compound & case & theory & remark & harmonic O-H stretch wavenumber [cm-1] & O-H bond length [Å] & Bader charge of H [e] \\
\hline
hydrogen interstitial (H_i) in amorphous In-Sn oxide with In:Sn = 5:1 & -1 charge state, OH with O bonded to In×2 (2.06/2.08 Å), d(H···O) = 1.48 Å to the next O & r2SCAN & a learned potential made the glass; this method's wavenumbers just missed their lab check & 2801 & 1.008 & 0.63 \\
hydrogen interstitial (H_i) in amorphous In-Si oxide with In:Si = 5:1 & q = +1, O–H group with O–In = 2.15, 2.20, 2.28 Å and H···O = 1.96 Å to the next O & r2SCAN & a learned potential made the glass; this method's wavenumbers just missed their lab check & 3496 & 0.980 & 0.62 \\
hydrogen interstitial (H_i) in amorphous In-Mg oxide with In:Mg = 5:1 & q = -1, O–H group with O–In = 2.25, 2.30, 2.31 Å and H···O = 2.11 Å to the next O & r2SCAN & a learned potential made the glass; this method's wavenumbers just missed their lab check & 3542 & 0.975 & 0.58 \\